Computed values

With DFT-HSE06, we obtain for tetragonal carbon ditelluride (CTe₂) (P4₂/mnm) a mean electron effective mass of 0.57 electron masses.
With DFT-PBEsol, we obtain for trigonal InGa₂Al₃N₆ (P3m1) (-2.25% biaxial strain in the (0001) plane, other dimensions held) a mean distance to the nearest neighbour of 1.900 Å, a shortest distance from In to its first shell of neighbours of 2.046 Å and a longest distance from In to its first shell of neighbours of 2.143 Å.